r2SCAN gives an O atom (bonded to 3 Ga at 1.86 to 1.89 Å) in amorphous In-Ga-Zn-O (In:Ga:Zn = 2:3:1) (undefected host, quenched structure no. 2) (remark: such values missed their lab check; a learned potential made the glass) a ¹⁷O quadrupole coupling C_Q (eQV_zz/h) of 4.91 MHz and an asymmetry parameter η of the electric field gradient tensor of 0.26.
r2SCAN gives an O atom (bonded to 2 In and 1 Ga; 3.22 Å from the defect) at an O vacancy holding one H (charge -1; as H on metal; the missing O was bonded to 1 In, 1 Ga and 2 Zn; nearest metals Zn at 1.9 Å, Zn at 1.9 Å, In at 2.5 Å, Ga at 2.9 Å and In at 3.4 Å) in amorphous In-Ga-Zn-O (In:Ga:Zn = 1:1:2) (remark: not checked against measurements; a learned potential made the glass; it may ionize in a larger cell; metals trap two of the electrons, and in HSE06 such forms are almost never as stable as charge +1; includes a lasting rearrangement of the glass; without the cell's charged background, about 0.2 eV higher per unit of positive charge; with the core hole its sign may differ) an initial-state chemical shift of the O 1s binding energy from its mean in the defect-free film of 0.16 eV and an initial-state O 1s core-level binding energy shift relative to the same atom in the defect-free structure of 0.05 eV.
rev-vdW-DF2 on r2SCAN+rVV10 geometries predicts that the reaction Si-N + NH3 → Si-NH2 + H-N of one molecule with one Si-N bond in amorphous Si3N4 network (for cleavage of one 1.65 Å bond chosen for its low transition- and final-state energies, with attack on Si bound to 4 N and the leaving N bridging 3 Si at 118° and 132° to the cleaved bond) (remark: not checked against measurements; a learned potential made the glass) has a pre-reactive complex energy relative to the separated reactants (free molecule and empty glass) of -0.67 eV.
LAK on r2SCAN geometries predicts that an In atom (bonded to 5 O and 1 H; to 6 O without the defect; 2.44 Å from the defect) at an O vacancy holding one H (charge +1; as H on metal; the missing O was bonded to 3 In and 1 Zn; nearest metals In at 2.0 Å, In at 2.3 Å, In at 2.5 Å, Zn at 2.6 Å and Zn at 2.6 Å) in a-InZnO (In:Zn = 1:1) (remark: such values missed their lab check, which had only other elements; a learned potential made the glass) has an indium-115 quadrupolar coupling C_Q of -354 MHz.
PBE0-D3(BJ) predicts that the gas-phase reaction TeH(SH) → Te + H2S has an absolute wavenumber of the transition state's imaginary normal mode of 734 cm^-1, a TS Te-H bond distance (cleaving bond) of 1.900 angstrom, a TS Te-S bond distance (cleaving bond) of 2.528 angstrom and an interatomic distance between sulfur and hydrogen in the transition state, for the bond that forms of 1.552 angstrom.
optB88-vdW predicts that acetylacetone (enol) adsorbed on bare C54-TiSi2(001) (molecular adsorbate, areal density 0.64 nm⁻²) (remark: not checked against measurements; the thin slab distorts; the surface is metastable, as it has a lower form) has an electronic adsorption energy ΔE_ads, exothermic negative of -2.41 eV.
RPBE//rev-vdW-DF2 gives the reaction Zn(C2H5)(hfac)* → Zn(C2H5)* + hfac* on Ru(0001) (hfac: hexafluoroacetylacetonate) (remark: the saddle has no imaginary mode on a rigid slab; the top lies below the separated reactants or products) an intrinsic activation energy of the surface step, from the adsorbed reactant of -0.08 eV and an apparent activation energy relative to the gas-phase reactant of -0.21 eV.
harmonic transition-state theory on RPBE//rev-vdW-DF2 predicts that the CCCHCC* fragmentation step giving CHCC* + C2* on a NiAl(110) slab with an Al/Ni mixed termination has a log10 of the forward rate constant in s⁻¹ at 200 °C of -4.8, a log10 of the forward rate constant in s⁻¹ at 300 °C of -1.6, a log10 of the forward rate constant in s⁻¹ at 400 °C of 0.6 and a log10 of the reverse rate constant in s⁻¹ at 300 °C, per site at unit coverages of 2.8.
r2SCAN+rVV10 on rev-vdW-DF2 geometries predicts that an ordered monolayer of the alcohol C18H38O (R-OH → RO* + H*, R = octadecyl, H* on a surface anion) on bare Cu2O(111) surface (surface density 4.84 molecules per nm², 3 in each cell) (remark: this kind of calculation missed its lab check; such changes were mostly too negative; a non-stoichiometric surface may be more stable; not every molecule is bonded to the surface; protons moved, so the layer isn't quite the equation's product; includes a rearrangement of the surface) has a change in work function after coating, taken as the vacuum-level step with band bending neglected of -2.08 eV.
HSE06 on r2SCAN+rVV10 geometries gives Si-doped antipolar o-ZrO2 (Pbca) with Si on 3.12% of cation sites and 3.12% of O sites vacant without charge compensation (zero pressure, one Zr31SiO62 SQS) (remark: not checked against measurements) a highest occupied electronic level measured from that of the polar Pca2_1 structure, with energies lined up at the anions of -0.28 eV and a conduction band edge relative to that of the polar Pca21 phase, with levels aligned at the anions of -0.20 eV.
RPBE//rev-vdW-DF2 gives OH adsorbed on IrSi(011) with Si termination (axes b < a < c) (in-plane cell area 1.57 nm²) (remark: not checked against measurements; may be far too high, as forms that rebuild the surface were set aside) an average formation energy per adsorbate at a coverage of 6.4 nm⁻², relative to gas-phase H2O and H2 of -0.75 eV.
r2SCAN predicts that an O atom (bonded to 2 Ga and 1 Zn; 3.08 Å from the defect) at an O vacancy (charge +2; the missing O was bonded to 2 Ga and 2 Zn; nearest metals Ga at 2.2 Å, Ga at 2.4 Å, Zn at 2.5 Å, Zn at 2.7 Å and Ga at 3.0 Å) in a-GaZnO (Ga:Zn = 5:1) (remark: not checked against measurements; a learned potential made the glass; includes a lasting rearrangement of the glass; without the cell's charged background, about 0.2 eV higher per unit of positive charge; with the core hole its sign may differ) has an initial-state chemical shift of the O 1s binding energy from its mean in the defect-free film of 0.43 eV and an initial-state O 1s core-level binding energy shift relative to the same atom in the defect-free structure of 0.24 eV.
PBEsol on rescaled r2SCAN geometries predicts that a freestanding 0.75-nm-thick (110)-oriented thin film of cubic CoSi2 (cobalt disilicide) in Fm-3m (thickness: 4 atomic layers, top-side adsorbate: ordered F at 5 atoms/nm², temperature: 300 K, transport direction: [001]) (remark: not checked against measurements) has a width-normalized ballistic conductance of 3.31 G₀/nm, a ballistic conductance per unit area of 0.341 ×10¹⁵ S/m², a ballistic conductance per unit area normalised by its bulk value of 0.423, a CRTA conductivity divided by the bulk value at identical τ of 0.145 and a ballistic conductance ratio G/G_clean (same crystallographic direction) of 0.508.
ωB97X-D3(BJ) gives the gas-phase oxidative addition Mo(CO)5 + CH4 → MoH(CH3)(CO)5 a Hirshfeld partial charge on Mo in the reaction product of 0.25 e.
r2SCAN with HSE06 band edges gives an interstitial molybdenum atom in alpha-gallium oxide in R-3c (remark: a lower state may be missing; a further charge may be stable) a q_min (lowest stable charge state) of 1 e.
ωB97M-V//ωB97X-D3(BJ) gives the gas-phase dissociation WF5(OSiMe3)⁺ → WF4(OSiMe3) + F⁺ (remark: not checked against measurements) a dissociation energy at 0 K of 12.33 eV.
LAK on r2SCAN geometries gives 3C-SiC (F-43m) with Sb on 0.926% of the C sites (4.5×10²⁰ cm⁻³) (periodic array of neutral dopants, at the undoped r2SCAN lattice, no spin-orbit coupling) (remark: not checked against measurements) an EF relative to the CB edge (undoped host, equal number of excess electrons, jellium countercharge) of 0.296 eV.
r2SCAN predicts that As on N's site next to B on Ga's site in wurtzite GaN in P63mc (in its lowest form at each charge) (remark: not checked against measurements) has a lowest eigenvalue of the elastic dipole tensor in charge state 0 (positive for lattice expansion) of 3.1 eV, an intermediate principal elastic dipole component, charge 0 (sign convention: positive = expansive) of 4.2 eV and a largest eigenvalue of the defect force-dipole tensor at charge 0 (positive when the defect expands the lattice) of 9.7 eV.
harmonic transition-state theory on r2SCAN+rVV10//rev-vdW-DF2 predicts that CH3CC* → CH2CC* + H* on Cu(111) (remark: the same calculation in rev-vdW-DF2 missed its lab check on barriers) has a log10 of the forward rate constant in s⁻¹ at 200 °C of 0.4, a log10 of the forward rate constant in s⁻¹ at 300 °C of 2.4, a log10 of the forward rate constant in s⁻¹ at 400 °C of 3.9 and a log10 of the reverse rate constant in s⁻¹ at 300 °C, per site at unit coverages of 6.7.
RPBE + transition-state theory with r2SCAN vibrations predicts that the Ni vacancy on Si-terminated fluorite NiSi2(111) (most stable termination, unreconstructed) (remark: the same calculation in r2SCAN missed its lab check on pure metals' adatoms; which defect holds an off-stoichiometry is unsure; a lower path may exist; a lower form of the defect may exist; this ideal face wouldn't be stable in equilibrium) has a decimal logarithm of the thickness-weighted surface mass diffusivity δD in cm³/s at 100 °C in the stoichiometric crystal of -38.8, a decimal logarithm of the thickness-weighted surface mass diffusivity δD in cm³/s at 300 °C in the stoichiometric crystal of -28.1 and a decimal logarithm of the thickness-weighted surface mass diffusivity δD in cm³/s at 400 °C in the stoichiometric crystal of -25.0.
r2SCAN+rVV10 predicts that tetragonal (P42/nmc) ZrO2 with Ca on 3.12% of the cation sites and compensating vacancies on 1.56% of the O sites (clamped to the polar phase's (001) plane at -1% biaxial strain, in its own lowest orientation, one quasi-random Zr31CaO63 cell) (remark: this method missed its lab check) has a mean static dielectric constant at fixed strain of 42.3, a static permittivity normal to the film at fixed strain, with its fourfold axis in the film's plane of 56.5, a lowest principal low-frequency permittivity at constant strain, electronic plus ionic of 19.4, an intermediate principal static dielectric constant (strain-clamped) of 49.7 and a largest principal static dielectric constant at fixed strain of 57.9.
r2SCAN+rVV10 gives one CO molecule in amorphous SiBCN with 8% H (modelled as Si28B24N54C8H10) (at one cell's bottleneck, in a ring of 7 Si, 2 B and 9 N atoms, centred 1.65 Å from the nearest atom of the undisturbed glass, closest contact C to H 1.93 Å, at the transition state) (remark: the glass is a bond-switching model; for the intact gas, which may also react with the glass) a q_Bader(molecule) of -0.09 e, a guest molecule bond length of 1.144 angstrom, a largest atomic displacement u_max (glass atoms only) of 0.38 angstrom and a glass strain energy of 0.17 eV.
r2SCAN with spin–orbit coupling gives tetragonal Sc2Ni2Sn in P4/mbm (crystal structure from r2SCAN) a mean Fermi velocity vF of 4.70 ×10⁵ m/s.
HSE06 predicts that substitutional chlorine in diamond (carbon) (charge 0, spin 3/2, about C2v symmetry, nucleus: C with 4 C at 1.54 to 1.56 Å, 2.55 Å from the atom with the most spin, mean of 4 alike) (remark: the ground state is unsure) has an isotropic HFCC for ¹³C of 8.87 MHz, a ¹³C anisotropic hyperfine parameter b (A∥ = a + 2b) of 0.48 MHz, a spin-up minus spin-down electron count in the atom's Voronoi cell of 0.015 electrons, a l = 0 projected spin population in the atom's PAW sphere of 0.004 electrons and an integrated p spin density inside the atomic PAW sphere of 0.007 electrons.